α-cristobalite SiO2(101) with a single-silanol density of 4.9 nm⁻², band of the O-C stretch of CH2 bonded to C and O (mixed with the skeletal bend at CH2 bonded to C and O; rock of CH2 bonded to C and O; the lower in wavenumber of 2 such; one mode per cell) at the reacting site after the step O-HfCl3* + glycol → O-HfCl2(OCH2CH2OH)* + HCl (earlier: HfCl4 binds at O-H and loses Cl as HCl), 1.6 nm² cell by PBEsol (remark: not checked against measurements; another conformer than in r2SCAN+rVV10; the product may have lower forms; rough, from few k-points) => infrared intensity (per cell, summed over both in-plane directions) 35 km/mol
the intermediate in the aqueous cleavage of the Si-O bond of SiF3-OSiH3 (a cluster model of SiO2) by OH⁻, no further explicit waters, etchant at 1 mol/L, associative path; at this point: adduct by ωB97M-V/SMD//B3LYP-D4 => Si-O Wiberg bond order (bond to the leaving group) 0.67, intrinsic atomic orbital charge on the central Si 2.00 e, intrinsic atomic orbital charge on the leaving O -1.03 e
In-doped GaSb (F-43m, 5.5×10²⁰ cm⁻³, 3.12% of Ga sites substituted), periodic array of neutral dopants, at the undoped r2SCAN+rVV10 lattice, no spin-orbit coupling by TASK on r2SCAN geometries (remark: not checked against measurements) => energy of the conduction valley at L relative to the band edge (undoped host) 0.225 eV, change on doping in the energy of the conduction valley at L relative to the band edge -0.013 eV, energy of the conduction valley at 0.81 of the way from Γ to X relative to the band edge (undoped host) 0.684 eV, change on doping in the energy of the conduction valley at 0.81 of the way from Γ to X relative to the band edge -0.024 eV
beta-silicon nitride, C_Si–C_Si center, net spin 1 μB at charge -1 and 0 μB at charge -2, in a metastable form at charge -1 by HISS (remark: one charge is never the lowest (negative U); such values missed their lab check) => relaxation energy (charge -1, from the geometry of charge -2) 0.95 eV, Huang Rhys factor (charge -1, from the geometry of charge -2) 11, effective phonon energy (charge -1, along the -1/-2 configuration coordinate) 77 meV, relaxation energy (charge -2, from the geometry of charge -1) 0.99 eV, Huang Rhys factor (charge -2, from the geometry of charge -1) 11, effective phonon energy (charge -2, along the -1/-2 configuration coordinate) 84 meV
hydrogen-passivated silicon (111) surface outside the reaction site, reaction Si3H8(g) → SiH(SiH3)2* + H* (dissociative adsorption) at two neighbouring top atoms (bare Si and bare Si), 1.15 nm² cell by r2SCAN+rVV10 (remark: not checked against measurements) => adsorption energy before reaction (negative if bound) -0.39 eV, reaction energy (from the separated reactants to the product) -2.70 eV
zinc oxide (ZnO), Li_Zn, charge -1, C3v symmetry, local vibrational mode: the 2nd highest of 2, in a phonon gap by r2SCAN => share of the mode's kinetic energy (on an O 1.97 Å from the defect's Li, the 3rd highest in share of 3 such) 0.04
nickel monoaluminide (NiAl) [Pm-3m], free-standing [111] NW (diameter 1.92 nm), 122 atoms per repeat, as Al61Ni61 by r2SCAN => share of the bulk's bonds lost in the ideal cut (bonds of up to 2.97 Å) 13 %, share of undercoordinated atoms in the ideal cut 39 %
B2H6 adsorbed on a bare In0.5Ga0.5As(110) slab, coverage 0.69 per nm², intact by HSE06-D3//r2SCAN+rVV10 (remark: the same calculation in r2SCAN+rVV10 missed its lab check; the alloy is an ordered stand-in) => adsorption energy (negative if bound) -0.43 eV
amorphous In-Ga oxide (In:Ga = 1:1), In atom (bonded to 5 O; 3.55 Å from the defect) at an O vacancy (charge +2; the missing O was bonded to 3 Ga; nearest metals Ga at 2.0 Å, Ga at 2.2 Å, Ga at 2.3 Å, Ga at 3.2 Å and In at 3.5 Å) by LAK on r2SCAN geometries (remark: such values missed their lab check, which had only other elements; a learned potential made the glass) => quadrupole coupling C_Q of ¹¹⁵In 247 MHz
monoclinic hafnia, S_O–Sn_Hf center, in its lowest form at each charge by HSE06 (remark: its two charges lie on unlike sites or axes; not checked against measurements) => transition level above the valence band top at a hydrostatic volume change of -1.5% (0/-2) 4.695 eV, transition level above the valence band top at a hydrostatic volume change of +1.5% (0/-2) 4.510 eV, transition level above the valence band top at -2% biaxial strain in the (001) plane (0/-2) 4.934 eV, transition level above the valence band top at +2% biaxial strain in the (001) plane (0/-2) 4.271 eV, transition level above the valence band top at -1% strain under uniaxial stress along [100] (0/-2) 4.654 eV, transition level above the valence band top at +1% strain under uniaxial stress along [100] (0/-2) 4.531 eV
BaTiO3 (perovskite, 8 f.u.) with In-for-Ti substitution (×2) and O vacancy (×1), lowest arrangement found, stress-free, space group P1, pseudocubic axes a ≤ b ≤ c by LDA (remark: not checked against measurements) => lattice constant a 4.001 Å, lattice constant b 4.002 Å, lattice constant c 4.028 Å, volume per formula unit 64.49 Å³, mean bond angle at the anions that join octahedra 172.4 degrees, largest deviation of a cell angle from 90° 0.2 degrees
Ti48Si12O40 in the amorphous state, melt-quenched by PBEsol (remark: a learned potential made the glass) => density 4.38 g/cm³
rhombohedral perovskite LAO, Mg_Al–Sr_La center, charge 0 by r2SCAN => Bader charge of O (one atom 3.4 Å from the defect's centre) -0.83 e, Bader charge of O (one atom 4.1 Å from the defect's centre) -1.57 e, Bader charge of O (one atom 4.2 Å from the defect's centre) -1.56 e, Bader charge of O (one atom 4.3 Å from the defect's centre) -1.56 e, Bader charge of O (one atom 5.0 Å from the defect's centre) -1.57 e
amorphous indium-zinc oxide (1:3 In:Zn), In atom (bonded to 5 O at 2.11 to 2.19 Å), defect-free, quenched sample 6 by r2SCAN (remark: such values missed their lab check, which had only other elements; a learned potential made the glass) => quadrupole coupling C_Q of ¹¹⁵In 228 MHz, field-gradient asymmetry η 0.72
Ta2AlC [P63/mmc], Pd migration by the vacancy mechanism, on Al's site, paired with a vacancy of Al by optB86b-vdW on r2SCAN geometries (remark: not checked against measurements) => solute-vacancy binding energy (positive if they attract) -0.17 eV
gaseous MnBr, name: manganese monobromide by binary-encounter-Bethe (BEB) theory on G0W0 levels//ωB97X-D3(BJ) (remark: not checked against measurements) => electron-impact ionization rate coefficient (Maxwellian electrons, kT = 2 eV) 6.2e-16 m³/s, electron-impact ionization rate coefficient (Maxwellian electrons, kT = 3 eV) 3.8e-15 m³/s, electron-impact ionization rate coefficient (Maxwellian electrons, kT = 5 eV) 1.9e-14 m³/s, electron-impact ionization rate coefficient (Maxwellian electrons, kT = 10 eV) 7.8e-14 m³/s
amorphous InGaZnO_x (In/Ga/Zn molar ratio 5/1/6), In atom (neighbours O at 2.04, 2.08, 2.12, 2.25 and 2.25 Å; nearest metal Zn at 3.03 Å; 4.82 Å from the defect) at an O vacancy holding one H (charge 0; as H on metal; the missing O was bonded to 2 In and 2 Zn; nearest metals In at 1.6 Å, In at 2.1 Å, Zn at 2.3 Å, Zn at 3.1 Å and Zn at 3.5 Å) by LAK on r2SCAN geometries (remark: not checked against measurements; a learned potential made the glass; it may ionize in a larger cell; the isotropic part lacks core polarization; this form is never the stable one in HSE06) => isotropic ¹¹⁵In hyperfine coupling 76.4 MHz, principal ¹¹⁵In hyperfine value (smallest in size) 74.1 MHz, principal ¹¹⁵In hyperfine value (middle in size) 74.1 MHz, principal ¹¹⁵In hyperfine value (largest in size) 81.1 MHz
bare rutile SnO2(110), C atom (in C5HF6O2; bonded to H and 2 C) of reacted hexafluoroacetylacetone (enol) (split into C5HF6O2 (on Sn) and H (on O)), coverage 0.78 per nm² by HSE06 ΔSCF on r2SCAN+rVV10 geometries (remark: not checked against measurements; other products may be lower) => core-level C 1s binding-energy shift (relative to C bonded to H and 2 C in gaseous Hhfac) -0.98 eV
cubic diamond (carbon), Y_C, net spin 0 μB at charge +1 and 1 μB at charge 0 by HSE06 (remark: the spin is unsure; may be a broken-symmetry spin state; such energies were too low in their lab check) => vertical emission energy if radiative (electron capture at charge +1) 4.04 eV, vertical photoionization energy (electron release from charge 0) 4.22 eV, vertical emission energy if radiative (hole capture at charge 0) 1.08 eV, vertical photoionization energy (hole release from charge +1) 1.25 eV
Ga–O cleavage reaction Ga(OH)2(H2O)–OSi(OH)3 + HF + H3O⁺ in water (gallium silicate cluster model), 3 further explicit waters, etchant at 1 mol/L, its parts already together, a path on which the metal first binds the new group by PBE0-D3(BJ)/SMD//B3LYP-D4 (remark: this method missed its lab check; includes the metal's uptake of water; the metal may hold too few waters; forms with a further bridge, which can be much lower, were left out) => Gibbs energy of the reactant complex relative to the separated reactants (25 °C) -36.1 kJ/mol, Gibbs energy of the second transition state relative to the separated reactants (H transfer, 25 °C) -29.4 kJ/mol, Gibbs energy of the second intermediate relative to the separated reactants (with the bond whole and a new group other than water on the metal, 25 °C) -35.9 kJ/mol, Gibbs energy of the third transition state relative to the separated reactants (Ga-O breaks, 25 °C) -15.8 kJ/mol
wurtzite GaN [P63mc], Zn on Ga's site next to a vacancy of Ga, charge -1, spin 3/2, about C1 symmetry, nucleus: Ga with 4 N at 1.93 to 1.95 Å, 5.16 Å from the atom with the most spin by HSE06 => net spin on the atom (in its Voronoi cell) -0.003 electrons, net s spin on the atom (in its PAW sphere) -0.006 electrons, net p spin on the atom (in its PAW sphere) -0.011 electrons, net d spin on the atom (in its PAW sphere) 0.010 electrons
HCOOH on fluorinated anatase-phase TiO2(101) with terminal and bridging F densities of 5.2 and 5.2 nm⁻², coverage 0.86 per nm², intact by r2SCAN+rVV10 (remark: not checked against measurements) => adsorption energy (negative if bound) -0.56 eV
interstitial H in non-crystalline In-Ge oxide of metal ratio In:Ge = 5:1 by HSE06 (remark: a learned potential made the glass; not checked against measurements; the RPA puts such levels lower in energy; some of its traps are shallow in r2SCAN, and may ionise in a larger cell) => standard deviation over samples of the transition level (+1/-1, between each charge's most stable site) 0.17 eV
amorphous gallium-zinc oxide (2:1 Ga:Zn), O atom (bonded to 2 Ga and 1 Zn; 3.75 Å from the defect) at interstitial H (charge +1; as a hydroxyl; nearest metals Ga at 2.4 Å, Ga at 2.6 Å, Zn at 2.6 Å, Ga at 2.6 Å and Zn at 3.2 Å) by r2SCAN (remark: such values missed their lab check; a learned potential made the glass) => quadrupole coupling C_Q of ¹⁷O 4.54 MHz, field-gradient asymmetry η 0.03